Simulation summary

formula  symmetry  case  theory  remark  result
orthorhombic Ga2Co3Ge  Cmmm  neutral V_{Co} (next to 6 Co, 4 Ga and 4 Ge), 24 atoms per supercell  HSE  -  density of states N(E) averaged over approximately EF ± 0.4 eV 0.248 states/eV per atom; DOS spin polarization near EF -4.98 %; net spin magnetisation per cell 9.747 μ_B; max. atomic spin moment ms 1.208 μ_B
anti-CdI2-type Ti2O  P-3m1  Al substituting for Ti, 1 in 18  HSE12s  -  density of states N(E) averaged over approximately EF ± 0.4 eV 0.235 states/eV per atom
tetragonal AuY8Ge5  I-4  neutral V_{Y} (next to 1 Au and 2 Ge), 28 atoms per supercell  BEEF-vdW  -  density of states N(E) averaged over approximately EF ± 0.4 eV 0.565 states/eV per atom
hexagonal Ga2CuTi6  P-62m  -  r2SCAN+SOC  -  density of states N(E) averaged over approximately EF ± 0.4 eV 1.051 states/eV per atom
monoclinic ordered MoSe1.5Te0.5  Pm  -  DFT-LDA  -  density of states N(E) averaged over approximately EF ± 0.4 eV 0.321 states/eV per atom
orthorhombic Hg3Ca5  Fmmm  In_{Hg} (9-fold site), 1/12 substitution  r2SCAN+SOC  -  density of states N(E) averaged over approximately EF ± 0.4 eV 0.789 states/eV per atom
half-Heusler RuZrSb  -  -  r2SCAN+SOC  -  density of states N(E) averaged over approximately EF ± 0.4 eV 1.078 states/eV per atom
tetragonal ZnCu2Au  P4/mmm  neutral V_{Cu}, 32 atoms per supercell  DFT-LDA  -  density of states N(E) averaged over approximately EF ± 0.4 eV 0.291 states/eV per atom
monoclinic SnZn6Ag6  C2/m  -  optB88-vdW  -  density of states N(E) averaged over approximately EF ± 0.4 eV 0.273 states/eV per atom
Mg2RuGa3  R-3m  Zn substituting for Ga, 1 in 12  optPBE-vdW  -  density of states N(E) averaged over approximately EF ± 0.4 eV 0.394 states/eV per atom
rhombohedral FeCuSb  R-3m  Pd_{Cu} (6-fold site), 1/8 substitution  DFT-LDA  -  density of states N(E) averaged over approximately EF ± 0.4 eV 0.823 states/eV per atom; DOS spin polarization near EF -39.33 %; net spin magnetisation per cell 13.53 μ_B; max. atomic spin moment ms 1.965 μ_B
tetragonal InN  I4/mmm  at a (001) biaxial strain of -2.4%  WC  doubtful: the average over energy may be far from the value at the Fermi level itself, and can even change the other way  density of states N(E) averaged over approximately EF ± 0.4 eV 0.105 states/eV per atom
tetragonal Mo3Nb2  P4/mmm  -  r2SCAN+rVV10  -  density of states N(E) averaged over approximately EF ± 0.4 eV 0.585 states/eV per atom
tetragonal ZnSrSb2  P4/nmm  Ca_{Sr}, 1/8 substitution  r2SCAN+SOC  doubtful  density of states N(E) averaged over approximately EF ± 0.4 eV 0.146 states/eV per atom
tetragonal Pt12Hf3Sc  P4/mmm  -  r²SCAN  -  density of states N(E) averaged over approximately EF ± 0.4 eV 0.294 states/eV per atom
B2 RuSi  -  Au_{Ru}, 1/16 substitution  r²SCAN  -  density of states N(E) averaged over approximately EF ± 0.4 eV 0.305 states/eV per atom